DFT results

Calculations on a shorted capacitor of polar (Pca21) Hf0.5Zr0.5O2 (111) between Ir(111) electrodes (6 cation planes thick, ordered alloy, fcc Ir strained to fit the film, abrupt single-domain model, polarization counted from cubic fluorite, polarized from bottom to top, with one O vacancy just under cation plane 3 from the bottom (by its place in the cubic fluorite), on a site that is fourfold in the bulk, one per 45 Å², neutral cell) with r²SCAN+rVV10 (remark: not checked against measurements) yield a relaxed d_min(vac–Zr) of 2.24 Å, a relaxed d_min(vac–O) of 2.02 Å and a relaxed d_min(vac–Hf) of 2.31 Å.

With r²SCAN+rVV10, we obtain for a shorted capacitor of polar (Pca21) ZrO2 (111) between Ru(0001) electrodes (6 cation planes thick, hcp Ru strained to fit the film, abrupt single-domain model, polarization counted from cubic fluorite, polarized from bottom to top, with one O vacancy just under cation plane 3 from the bottom (by its place in the cubic fluorite), on a site that is threefold in the bulk, one per 46 Å², neutral cell) (remark: not checked against measurements) a relaxed d_min(vac–Zr) of 2.30 Å and a relaxed d_min(vac–O) of 2.20 Å.